First-principles data

When bronze-phase TiO₂ (+1.2% isotropic strain within the (010) plane) is calculated with MACE-MPA-0 (machine-learned potential), the E_strain is 2.720 meV atom⁻¹ and the ⟨σ∥⟩ (tension positive) is 2.894 GPa. We ran PET-OMAD-S (machine-learned potential) on Hf₆NbC₄N₃ in R3m (-1% isotropic strain within the (112̄0) plane) and found that its E_strain is 3.701 meV atom⁻¹ and its ⟨σ∥⟩ (tension positive) is -5.114 GPa. We ran PET-OMat-S (machine-learned potential) on LaB₆ in Pm3̄m (ε_[001] = +1.5%, uniaxial) and found that its E_strain is 3.062 meV atom⁻¹ and its uniaxial stress σ (positive in tension) is 6.428 GPa. We ran MACE-MPA-0 (machine-learned potential) on Sc₂PbS₄ in Pnma (ε_[001] = +2%, uniaxial) and found that its E_strain is 1.644 meV atom⁻¹ and its uniaxial stress σ (positive in tension) is 1.047 GPa. When mohite (Cu₂SnS₃) (+2.4% (001) biaxial strain, out-of-plane dimension fixed) is calculated with SevenNet-0 (machine-learned potential), the E_strain is 9.679 meV atom⁻¹ and the ⟨σ∥⟩ (tension positive) is 2.982 GPa. We ran PBE on a two-dimensional (2D) nanosheet of CaH₄ZnO₄ (-0.5% equibiaxial in-plane strain) and found that its E_strain is 0.398 meV atom⁻¹ and its mean in-plane stress (σxx + σyy)/2 (negative in compression) is -0.349 N/m. We ran GFN1-xTB (tight binding) on Ge2Si in P3m1 (+3% biaxial strain in the (0001) plane) and found that its E_strain is 18.25 meV atom⁻¹ and its ⟨σ∥⟩ (tension positive) is 3.886 GPa. We ran PET-OMat-S (machine-learned potential) on WMoO₆ in P4/nmm (+3% (001) biaxial strain, out-of-plane dimension fixed) and found that its E_strain is 37.61 meV atom⁻¹ and its ⟨σ∥⟩ (tension positive) is 13.15 GPa. When CdMnS₂ in C2/m (+3% (001) biaxial strain, out-of-plane dimension fixed) is calculated with PET-OMat-S (machine-learned potential), the E_strain is 17.13 meV atom⁻¹ and the ⟨σ∥⟩ (tension positive) is 4.476 GPa. When CdHgS₂ in Cm (+1% strain along the [100] axis, no transverse cell relaxation) is calculated with PBEsol, the E_strain is 0.526 meV atom⁻¹ and the uniaxial stress σ (positive in tension) is 0.856 GPa. We ran PBE on Sn₃Ge₅ in Pm (shear strain of +3% between the [100] and [010] directions) and found that its E_strain is 2.358 meV atom⁻¹ and its τ_shear is 0.925 GPa. When TiCu in P-6m2 (-1.6% biaxial strain in the (0001) plane) is calculated with MACE-MPA-0 (machine-learned potential), the E_strain is 5.141 meV atom⁻¹ and the ⟨σ∥⟩ (tension positive) is -3.713 GPa. When Y₂PCl₃ in P4/mmm (+0.75% isotropic strain within the (100) plane) is calculated with MACE-MPA-0 (machine-learned potential), the E_strain is 1.367 meV atom⁻¹ and the ⟨σ∥⟩ (tension positive) is 1.033 GPa. When β-Ge₃N₄ in P6₃/m (-1% isotropic strain within the (0001) plane) is calculated with PET-OMat-S (machine-learned potential), the E_strain is 3.137 meV atom⁻¹ and the ⟨σ∥⟩ (tension positive) is -4.008 GPa. When Ga₂SeS in P6₃mc (-0.5% isotropic strain within the (0001) plane) is calculated with PET-MAD-S 1.6+D3(BJ) (machine-learned potential), the E_strain is 0.491 meV atom⁻¹ and the ⟨σ∥⟩ (tension positive) is -0.694 GPa. When RuIrCo2 in C2/m (+1.6% uniaxial strain along [010], other dimensions held) is calculated with PET-OMat-S (machine-learned potential), the E_strain is 4.293 meV atom⁻¹ and the uniaxial stress σ (positive in tension) is 6.595 GPa.